compound  case  theory  remark  static dielectric constant perpendicular to c at fixed strain  c-axis static dielectric constant, strain-clamped
Ca and Hf co-doped wurtzite GaN (16.7% and 16.7% of cation sites, respectively)  (0001) film at +2% biaxial strain, one quasi-random Ga32Ca8Hf8N48 cell  DFT-r2SCAN  not checked against measurements  11.76  14.62
Mg and Si co-doped wurtzite AlN (16.7% and 16.7% of cation sites, respectively)  (0001) film at 0% biaxial strain, one quasi-random Al32Mg8Si8N48 cell  DFT-PBEsol  not checked against measurements  8.63  10.06
Ca and Ge co-doped wurtzite GaN (8.33% and 8.33% of cation sites, respectively)  stress-free, one quasi-random Ga40Ca4Ge4N48 cell  r2SCAN+rVV10  not checked against measurements  10.08  11.08
Sr and Ti co-doped wurtzite GaN (8.33% and 8.33% of cation sites, respectively)  stress-free, one quasi-random Ga40Sr4Ti4N48 cell  DFT-PBEsol  not checked against measurements  11.83  14.12
yttrium-doped wurtzite GaN (8.33% of cation sites)  (0001) film at -1% biaxial strain, one quasi-random Ga44Y4N48 cell  DFT-r2SCAN  not checked against measurements  9.93  11.44
gallium-doped wurtzite Al$_{0.67}$Sc$_{0.33}$N (16.7% of cation sites)  (0001) film at -2% biaxial strain, one quasi-random Al24Sc16Ga8N48 cell  r2SCAN+rVV10  not checked against measurements  9.51  11.73
Mg and Zr co-doped wurtzite AlN (25% and 25% of cation sites, respectively)  stress-free, one quasi-random Al24Mg12Zr12N48 cell  DFT-r2SCAN  -  10.10  15.76
Mg and Ge co-doped wurtzite GaN (16.7% and 16.7% of cation sites, respectively)  stress-free, one quasi-random Ga32Mg8Ge8N48 cell  r2SCAN+rVV10  not checked against measurements  9.63  10.58
Mg and Ta co-doped wurtzite AlN (16.7% and 8.33% of cation sites, respectively)  (0001) film at -3% biaxial strain, one quasi-random Al36Mg8Ta4N48 cell  DFT (LDA)  not checked against measurements  8.57  10.03
wurtzite Al0.67Sc0.33N with Si on 6.25% of the cation sites and compensating vacancies on 2.08% of the cation sites  stress-free, one quasi-random Al28Sc16Si3N48 cell  DFT-HSE06  -  9.50  12.87
wurtzite AlN with B on 8.33% of the cation sites  (0001) film at -3% biaxial strain, one quasi-random Al44B4N48 cell  r2SCAN+rVV10  not checked against measurements  7.62  9.33
wurtzite AlN with Ca on 16.7% of the cation sites and Ge on 16.7% of the cation sites  stress-free, one quasi-random Al32Ca8Ge8N48 cell  DFT-PBEsol  -  9.81  11.21